We ran HSE06 + Boltzmann transport with a constant relaxation time on YPdAl in Pnma (r2SCAN structure, axes b < a < c) (remark: the same calculation in r2SCAN missed its lab check on Hall coefficients for a constant mean free path; a component's sign depends on the scattering that is assumed) and found that its ordinary RH at 295 K (H ∥ a, low-field limit, negative if electron-like) is 1.07 ×10⁻¹⁰ m³/C, its low-field Hall coefficient R0 for H ∥ b at T = 295 K is -8.25 ×10⁻¹⁰ m³/C, its RH (ordinary, B → 0, B ∥ c, T = 295 K, negative if electron-like) is 3.84 ×10⁻¹⁰ m³/C and its ordinary ⟨RH⟩ (295 K, B → 0, orientation average) is -1.11 ×10⁻¹⁰ m³/C. When B2 YIn (r2SCAN-relaxed structure) is calculated with PBEsol + Boltzmann transport with a constant relaxation time (remark: the same calculation in r2SCAN missed its lab check on Hall coefficients for a constant mean free path), the normal Hall coefficient at 295 K (low field, negative for n-type conduction) is -13.1 ×10⁻¹⁰ m³/C. We ran LAK + Boltzmann transport with a constant mean free path on Ag4 Lu1 in No. 87 (r2SCAN-relaxed structure) (remark: the same calculation in r2SCAN missed its lab check; a component's sign depends on the scattering that is assumed) and found that its ordinary RH at 295 K (H ∥ a, low-field limit, negative if electron-like) is 3.23 ×10⁻¹⁰ m³/C, its RH (ordinary, B → 0, B ∥ c, T = 295 K, negative if electron-like) is 0.427 ×10⁻¹⁰ m³/C and its ordinary ⟨RH⟩ (295 K, B → 0, orientation average) is 2.29 ×10⁻¹⁰ m³/C. When Al3 Hf4 in No. 191 (r2SCAN-relaxed structure) is calculated with LAK + Boltzmann transport with a constant mean free path (remark: the same calculation in r2SCAN missed its lab check; the mean Hall coefficient's sign depends on the scattering that is assumed; so anisotropic that a polycrystal's value can lie far from the mean), the ordinary RH at 295 K (H ∥ a, low-field limit, negative if electron-like) is 6.07 ×10⁻¹⁰ m³/C, the RH (ordinary, B → 0, B ∥ c, T = 295 K, negative if electron-like) is -28.8 ×10⁻¹⁰ m³/C and the ordinary ⟨RH⟩ (295 K, B → 0, orientation average) is -5.56 ×10⁻¹⁰ m³/C. We ran HSE06 + Boltzmann transport with a constant relaxation time on Ca1 Ge2 Rh2 in No. 139 (r2SCAN-relaxed structure) (remark: the same calculation in r2SCAN missed its lab check on Hall coefficients for a constant mean free path; the mean Hall coefficient's sign depends on the scattering that is assumed) and found that its ordinary RH at 295 K (H ∥ a, low-field limit, negative if electron-like) is 3.75 ×10⁻¹⁰ m³/C, its RH (ordinary, B → 0, B ∥ c, T = 295 K, negative if electron-like) is -0.839 ×10⁻¹⁰ m³/C and its ordinary ⟨RH⟩ (295 K, B → 0, orientation average) is 2.22 ×10⁻¹⁰ m³/C. We ran LAK + Boltzmann transport with a constant mean free path on cubic Laves phase SrPd2 in No. 227 (r2SCAN-relaxed structure) (remark: the same calculation in r2SCAN missed its lab check; the mean Hall coefficient's sign depends on the scattering that is assumed) and found that its normal Hall coefficient at 295 K (low field, negative for n-type conduction) is -15.2 ×10⁻¹⁰ m³/C. When Ba1 Ni2 P2 in No. 139 (r2SCAN-relaxed structure) is calculated with r²SCAN + Boltzmann transport with a constant relaxation time (remark: this method missed its lab check on Hall coefficients for a constant mean free path; a component's sign depends on the scattering that is assumed; so anisotropic that a polycrystal's value can lie far from the mean), the ordinary RH at 295 K (H ∥ a, low-field limit, negative if electron-like) is -0.809 ×10⁻¹⁰ m³/C, the RH (ordinary, B → 0, B ∥ c, T = 295 K, negative if electron-like) is -0.182 ×10⁻¹⁰ m³/C and the ordinary ⟨RH⟩ (295 K, B → 0, orientation average) is -0.600 ×10⁻¹⁰ m³/C. When Ba1 Si1 in No. 63 (with b the longest axis and c the shortest) is calculated with PBEsol + Boltzmann transport with electron-phonon scattering (remark: the same calculation in r2SCAN missed its lab check on Hall coefficients for a constant mean free path; so anisotropic that a polycrystal's value can lie far from the mean; the functionals disagree on the Hall coefficient's sign), the ordinary RH at 295 K (H ∥ a, low-field limit, negative if electron-like) is -24.2 ×10⁻¹⁰ m³/C, the low-field Hall coefficient R0 for H ∥ b at T = 295 K is 32.2 ×10⁻¹⁰ m³/C, the RH (ordinary, B → 0, B ∥ c, T = 295 K, negative if electron-like) is -27.8 ×10⁻¹⁰ m³/C, the ordinary ⟨RH⟩ (295 K, B → 0, orientation average) is -6.61 ×10⁻¹⁰ m³/C and the Hall mobility μH limited by electron-phonon scattering (T = 295 K, from orientationally averaged quantities) is 11 cm²/(V s). We ran PBEsol + Boltzmann transport with a constant relaxation time on Hf1 Sb1 in No. 198 (r2SCAN-relaxed structure) (remark: the same calculation in r2SCAN missed its lab check on Hall coefficients for a constant mean free path; the mean Hall coefficient's sign depends on the scattering that is assumed) and found that its normal Hall coefficient at 295 K (low field, negative for n-type conduction) is -0.610 ×10⁻¹⁰ m³/C. When Ba1 P1 Pt1 in No. 198 (r2SCAN-relaxed structure) is calculated with r²SCAN + Boltzmann transport with a constant relaxation time (remark: this method missed its lab check on Hall coefficients for a constant mean free path; the mean Hall coefficient's sign depends on the scattering that is assumed), the normal Hall coefficient at 295 K (low field, negative for n-type conduction) is -5.60 ×10⁻¹⁰ m³/C. When L12 Al3Sc (r2SCAN-relaxed structure) is calculated with LAK + Boltzmann transport with a constant mean free path (remark: the same calculation in r2SCAN missed its lab check), the normal Hall coefficient at 295 K (low field, negative for n-type conduction) is -0.231 ×10⁻¹⁰ m³/C. When Cs3 Cu8 Se6 in No. 12 (r2SCAN-optimized geometry with lattice parameters b < c < a) is calculated with PBEsol + Boltzmann transport with a constant mean free path (remark: the same calculation in r2SCAN missed its lab check; the mean Hall coefficient's sign depends on the scattering that is assumed; so anisotropic that a polycrystal's value can lie far from the mean), the ordinary ⟨RH⟩ (295 K, B → 0, orientation average) is 3.90 ×10⁻¹⁰ m³/C. When Li2PdH2 in I4/mmm (r2SCAN structure) is calculated with PBEsol + Boltzmann transport with a constant mean free path (remark: the same calculation in r2SCAN missed its lab check; so anisotropic that a polycrystal's value can lie far from the mean), the ordinary RH at 295 K (H ∥ a, low-field limit, negative if electron-like) is -5.14 ×10⁻¹⁰ m³/C, the RH (ordinary, B → 0, B ∥ c, T = 295 K, negative if electron-like) is -6.01 ×10⁻¹⁰ m³/C and the ordinary ⟨RH⟩ (295 K, B → 0, orientation average) is -5.43 ×10⁻¹⁰ m³/C. We ran r²SCAN + Boltzmann transport with a constant relaxation time on Ni3In2S2 in R-3m (r2SCAN structure) (remark: this method missed its lab check on Hall coefficients for a constant mean free path; so anisotropic that a polycrystal's value can lie far from the mean) and found that its ordinary RH at 295 K (H ∥ a, low-field limit, negative if electron-like) is -2.77 ×10⁻¹⁰ m³/C, its RH (ordinary, B → 0, B ∥ c, T = 295 K, negative if electron-like) is 1.87 ×10⁻¹⁰ m³/C and its ordinary ⟨RH⟩ (295 K, B → 0, orientation average) is -1.23 ×10⁻¹⁰ m³/C. When B6 Ca1 Ni12 in No. 166 (r2SCAN-relaxed structure) is calculated with r²SCAN + Boltzmann transport with a constant relaxation time (remark: this method missed its lab check on Hall coefficients for a constant mean free path), the ordinary RH at 295 K (H ∥ a, low-field limit, negative if electron-like) is -0.693 ×10⁻¹⁰ m³/C, the RH (ordinary, B → 0, B ∥ c, T = 295 K, negative if electron-like) is 0.432 ×10⁻¹⁰ m³/C and the ordinary ⟨RH⟩ (295 K, B → 0, orientation average) is -0.318 ×10⁻¹⁰ m³/C. When Ru5 Si3 in No. 55 (r2SCAN-relaxed structure, c < a < b) is calculated with r²SCAN + Boltzmann transport with a constant relaxation time (remark: this method missed its lab check on Hall coefficients for a constant mean free path; the mean Hall coefficient's sign depends on the scattering that is assumed; so anisotropic that a polycrystal's value can lie far from the mean), the ordinary RH at 295 K (H ∥ a, low-field limit, negative if electron-like) is -0.528 ×10⁻¹⁰ m³/C, the low-field Hall coefficient R0 for H ∥ b at T = 295 K is 0.818 ×10⁻¹⁰ m³/C, the RH (ordinary, B → 0, B ∥ c, T = 295 K, negative if electron-like) is -1.72 ×10⁻¹⁰ m³/C and the ordinary ⟨RH⟩ (295 K, B → 0, orientation average) is -0.478 ×10⁻¹⁰ m³/C.